When a Zn atom (neighbours O at 1.81, 1.85 and 1.97 Å; nearest metal Ga at 2.89 Å; 2.44 Å from the defect) at an O vacancy (charge +2; the missing O was bonded to 2 In and 2 Zn; nearest metals In at 2.4 Å, Zn at 2.4 Å, Zn at 2.5 Å, In at 2.7 Å and Ga at 3.4 Å) in amorphous InGaZnO4 of low density (5.24 g/cm³) is calculated with r2SCAN ΔSCF (remark: not checked against measurements; a learned potential made the glass; without the cell's charged background, about 0.2 eV higher per unit of positive charge), the core-level Zn 2p binding-energy shift (relative to its element's mean in the defect-free film) is 0.81 eV.